Calculations on the Ba<sub>3</sub>Sb<sub>4</sub>O (010) surface (P2<sub>1</sub>/c, monoclinic) (BaSb termination above 2 Sb, from the bulk band edges) with HSE06 yield an ionization energy of 3.48 eV.
With HSE06, we obtain for the divanadium trioxide (011) surface (Iba2, orthorhombic) (O termination above VO, O and 2 V, from the bulk band edges) an ionization energy of 5.07 eV.